Simulation summary

Within LAK on r2SCAN geometries, an O atom (bonded to 1 Ga and 2 Zn; 3.07 Å from the defect) at interstitial H (charge +1; as a hydroxyl; nearest metals Ga at 2.3 Å, Zn at 2.3 Å, Ga at 2.6 Å, Ga at 2.7 Å and Ga at 2.8 Å) in amorphous Ga-Zn-O with Ga:Zn = 5:1 (remark: such values missed their lab check; a learned potential made the glass; includes a lasting rearrangement of the glass) is found to have a C_Q(¹⁷O) of 5.13 MHz.
Al on Ga's site next to interstitial O in InGaZnO4 [P2/m] (Ga and Zn ordered in rows, charge -2, C1 symmetry, local vibrational mode: the 3rd highest of 3 found about its light atoms) was studied in RPBE at r2SCAN's lattice (remark: its lab check passed, but had no case like this; the structure may be metastable in r2SCAN; may lie within the host's longitudinal optical band), where its harmonic vibrational frequency equals 698 cm⁻¹.
Within PBEsol, the band of the symmetric N-C stretch of CH3 bonded to N (one mode per cell) at the reacting site after the step SiMe3(NMe2) → SiMe3* + NMe2* on pristine InAs(110) (1.6 nm² cell) (remark: not checked against measurements; the product may have lower forms) is found to have an infrared band strength per cell for out-of-plane polarisation of 11 km/mol.
A Co atom occupying an Y lattice site in YAG (Y3Al5O12) was studied in r2SCAN with HSE06 band edges (remark: less sure for a partly filled d or f shell; the carriers may be the host's own; a charge may not be stable; the host's gap may be too narrow; this method missed its lab check), where its (2+/+) CTL above the VBM equals 0.57 eV and its (2+/+) CTL below the CBM equals 5.69 eV.
An ordered monolayer of the sulfonic acid C12H26O3S (R-SO3H → RSO3* + ½ H2, R = dodecyl) on adsorbate-free Al(111) surface was studied in BEEF-vdW on rev-vdW-DF2 geometries (remark: this kind of calculation missed its lab check), where its surface coverage that minimizes the energy per molecule (out of 3.63, 4.15 and 4.84) equals 3.63 molecules/nm².
N2H4 adsorbed at the bare (110) facet of InP (coverage 0.68 per nm², intact) was studied in r2SCAN+rVV10, where its shortest adsorbate–surface N–In distance equals 2.33 Å, its largest Δr(N–H) upon adsorption equals 0.018 Å and its largest N-N bond length change, adsorbed minus free molecule equals 0.005 Å.
Within rev-vdW-DF2, Ru(CO)4 adsorbed on Ru/Si-terminated CsCl-type RuSi(110) precovered with 3.1 N(CH3)2 per nm² (0.97 nm² cell) (remark: this method missed its lab check on clean surfaces; the surface itself rearranges) is found to have an adsorption energy ΔE_ads (exothermic negative) of -3.41 eV.
Within LDA, Sr,W-codoped polar orthorhombic Hf0.5Zr0.5O2 (Pca2₁) with 3.12% Sr and 3.12% W on the cation sites (stress-free, one quasi-random Hf15Zr15SrWO64 cell, single domain, axis 1 the long one and 3 along the polarization as counted from fluorite) (remark: not checked against measurements) is found to have a 33 component of the piezoelectric stress tensor e of -1.71 C/m2, a 31 component of the piezoelectric stress tensor e of -1.56 C/m2, a 32 component of the piezoelectric stress tensor e of -1.55 C/m2, a 15 component of the piezoelectric stress tensor e of -0.19 C/m2 and a 24 component of the piezoelectric stress tensor e of 0.76 C/m2.
Within r2SCAN+rVV10 on rev-vdW-DF2 geometries, an ordered monolayer of the thiol C6HF5S (R-SH → RS* + H*, R = pentafluorophenyl, H* on a surface anion) on clean wurtzite ZnO(10-10) (2.39 molecules per nm², 2 per cell) (remark: not checked against measurements) is found to have a reaction energy per molecule relative to the uncoated surface and gas-phase molecules (negative = favorable) of -2.50 eV.
Within rev-vdW-DF2, the reaction Rh(EtCp)(cod)* → Rh(cod)* + (EtCp)* on Rh(111) precovered with 10.2 H per nm² (1.57 nm² cell, cod: 1,5-cyclooctadiene) (remark: this method missed its lab check on clean surfaces' barriers; the path may rise further; only an estimate, as no saddle converged) is found to have a reaction barrier measured from the adsorbed reactant of 0.43 eV.
the aqueous oxidation of the Si-Si bond of SiH(NH2)2-SiH3 (a cluster model of silicon-rich nitride) by H2O2 (3 further explicit waters, etchant at 1 mol/L, multistep oxidation) was studied in ωB97M-V/C-PCM//B3LYP-D4 (remark: this method missed its lab check), where its free energy of the pre-reaction complex with respect to the isolated reactants at 25 °C equals 27.1 kJ mol⁻¹, its Gibbs free energy change for forming the intermediate adduct from the separated reactants at 25 °C equals -9.5 kJ mol⁻¹, its Gibbs energy at 25 °C of the second activated complex (formation of Si–O, scission of Si–Si and O–O, transfer of hydrogen) taking the separated reactants as zero equals 25.2 kJ mol⁻¹ and its ΔG of the product complex vs. separated reactants (25 °C) equals -558.7 kJ mol⁻¹.
Within rev-vdW-DF2 on r2SCAN+rVV10 geometries, one triplet O2 molecule in vitreous Al2O3 (at one cell's bottleneck, centred 1.27 Å from the nearest atom of the undisturbed glass, closest contact O to O 2.14 Å) (remark: not checked against measurements; a learned potential made the glass; bonds of the glass change; the search can miss sites where the gas takes an electron or reacts; for the intact gas, which may also react with the glass; the gas only turns or shifts at the saddle; the gas is partly an ion, which semilocal DFT favours; the barrier is only a lower bound for its path; a lower path may be missing) is found to have an activation energy for permeation, from the gas phase to the top of the easiest path through the glass of 4.70 eV and an overall diffusion barrier along the optimal minimum-energy path (MEP) through the glass, referenced to the lowest-energy site of 4.13 eV.
The band of the rock of GeH3 bonded to Sn (2 modes per cell) at the reacting site after the step Ge2H6(g) → GeH3* + GeH3* (at the two atoms of one dimer (bare Si and bare Sn)) on otherwise H-covered Si(001)-2×1 (2.4 nm² cell) was studied in PBEsol (remark: not checked against measurements; the product may have lower forms; rough, from few k-points), where its absolute IR intensity A per cell (E ∥ surface, both directions summed) equals 23 km/mol.
Within harmonic transition-state theory on optB88-vdW//rev-vdW-DF2, the reaction CH3Br* → CH3* + Br* on Sc/Si-terminated ScSi(010) (axes c < a < b) (remark: the same calculation in rev-vdW-DF2 missed its lab check on barriers) is found to have a log10 of the backward rate constant in site⁻¹ s⁻¹ at 300 °C and unit coverages of -10.7 and a reactive sticking coefficient at 300 °C (log10) of 0.0.
Within r2SCAN, Mg,Ta-codoped polar orthorhombic Hf0.5Zr0.5O2 (Pca2₁) with 6.25% Mg and 12.5% Ta on the cation sites (stress-free, one quasi-random Hf13Zr13Ta4Mg2O64 cell) is found to have a mean static dielectric constant at fixed strain of 24.7, a low-frequency dielectric constant along [100], the long axis, at constant strain of 21.3, a low-frequency dielectric constant along [010], clamped cell of 26.8 and a low-frequency dielectric constant along [001], the polar axis, at constant strain of 25.9.
Within r2SCAN, an As atom occupying a Si lattice site paired with a vanadium atom occupying a Si lattice site in 4H-SiC (on the hexagonal site of Si and the quasi-cubic site of Si, net spin 1 μB at charge +1 and 2 μB at charge 0) (remark: such barriers missed their lab check, and real ones can be far lower) is found to have a height of the crossing point above the initial-state minimum in the configuration coordinate diagram, electron capture at q = +1 of 0.80 eV, a Marcus-theory energy barrier to electron capture, initial charge +1 of 0.70 eV, a classical thermal barrier for hole capture from the 1D configuration-coordinate model, starting charge state 0 of 0.81 eV and a nonradiative hole capture barrier in the Marcus approximation, charge state 0 before capture of 0.78 eV.